First-principles data

Q: What does r2SCAN meta-GGA give for double perovskite Ba2ScNbO6?
A: The average on-site force constant of Ba is 107 N/m, the average on-site force constant of Sc is 232 N/m, the average on-site force constant of Nb is 432 N/m and the average on-site force constant of O is 162 N/m.

Task: estimate the r2SCAN+U result for ZrMoO4 (C2/m) (for T = 600 K).
Answer: lattice thermal conductivity κL in the a direction 7.4 W m-1 K-1, lattice thermal conductivity along [010] 8.0 W m-1 K-1 and lattice thermal conductivity κl in the c direction 13 W m-1 K-1

Q: What does r2SCAN meta-GGA give for Sr2TaN3 (C2/c)?
A: The nearest-neighbour bond length d(Ta–N) is 1.90 Å and the nearest-neighbour bond length d(Sr–N) is 2.59 Å.

Task: estimate the r2SCAN+rVV10 result for LaCuSe2 (P2/m) (for T = 300 K).
Answer: lattice thermal conductivity κL in the a direction 1.6 W m-1 K-1, lattice thermal conductivity along [010] 2.4 W m-1 K-1 and lattice thermal conductivity κl in the c direction 1.9 W m-1 K-1

Q: What does r2SCAN meta-GGA give for Ti3NbN4 (Pm-3m) (at 600 K)?
A: The cubic anharmonic force as a percentage of the harmonic force at classical thermal displacements is 19, the percentage contribution of four-phonon processes to the scattering of heat-carrying phonons is 40 and the percent of lattice heat conduction due to interband phonon tunneling is 4.

Q: What does HSE06 + SOC give for conduction-band electrons in RuAsTe (P2_1/c)?
A: The highest power factor normalised by the relaxation time at room temperature with a Seebeck coefficient of magnitude no less than 100 microvolts per K is 19 ×10¹⁰ W/(m K² s).

Q: What does r2SCAN meta-GGA give for magnesium zirconium trioxide (R-3)?
A: The energy above the hull (EAH) is 70 meV/atom, the cohesive energy is 6.55 eV/atom and the density is 4.68 g/cm³.

Q: What does r2SCAN meta-GGA give for Ba2Mg(BO3)2 (R-3m) (for T = 300 K)?
A: The lattice thermal conductivity κL in the a direction is 3.7 W m-1 K-1, the lattice thermal conductivity along [010] is 3.7 W m-1 K-1 and the lattice thermal conductivity κl in the c direction is 2.2 W m-1 K-1.